| Formula | Case | Method | Remark | Result |
|---|---|---|---|---|
| clean (0001) surface of cobalt | reaction MoO2Br2 → MoOBr2* + O*, supercell area of 0.84 nm² | rev-vdW-DF2//r2SCAN+rVV10 | r2SCAN+rVV10 missed its lab check on barriers; from a constrained structure, not a true saddle; the adsorbed molecule has a nearly broken bond | activation barrier (from the adsorbed state) 0.63 eV |
| NH2/OH/NH-terminated a-Si2N2O (1.7, 3.4 and 3.4 groups/nm², respectively) | etch step (*NH)2(*O)Si(OH) + HF(g) + NH3(g) → (*NH)(*O)SiF(OH) + *NH2 + NH3(g) (HF breaking the Si-N back bond, with NH3 as the proton's relay), site: Si, initial bonds: O 1.62 Å, O 1.66 Å, N 1.70 Å, N 1.73 Å, bond broken: 1.73 Å, cell area: 1.18 nm² | HSE06-D3(BJ)//r2SCAN+rVV10 | one patch of a glass that a learned potential made; one site of one small amorphous model; the surface is metastable, as it has a lower form | calculated gap of the thin slab with its surface states (before the step) 5.19 eV; highest occupied level of the slab (before the step, relative to vacuum) -6.25 eV; lowest unoccupied level of the slab (before the step, relative to vacuum) -1.06 eV; calculated gap of the thin slab with its surface states (at the transition state) 4.79 eV |
| freestanding (-111)-oriented monoclinic HfO2 (P21/c) thin film with a thickness of 2 cation layers | pristine surface | HSE06 on r2SCAN+rVV10 geometries | not checked against measurements; the k-mesh can miss a band edge | ionisation energy (mean of both faces) 7.48 eV; electron affinity (mean of both faces) 2.08 eV; calculated band gap (counting any surface states) 5.40 eV |
| formation of [Ta(C7H5O2)(OH)4(H2O)] and H2O from [TaO(OH)3(H2O)2] and C7H6O2 in aqueous solution | ligand, in any protonation state: benzoate | r2SCAN-D4/SMD//B3LYP-D4 with 12 explicit outer waters | not checked against measurements, and ωB97M-V/SMD's mean absolute error on binding constants is 1.8 log units | log10 of the equilibrium constant at 25 °C 2.7 |